Calculated properties

* palladium ditelluride (PdTe2) (space group Pa-3), Co-for-Pd substitution (Co_Pd), site fraction 1/8: GGA-PBEsol substitution energy E_sub 0.38 eV
* KSbS2 (space group C2/c), (001) surface, 11.7 Å film: r2SCAN meta-GGA VBM depth below vacuum 4.87 eV